Calculated properties

VFeCaO5 (C2/c) by r2SCAN+U => calculated energy gap 2.1 eV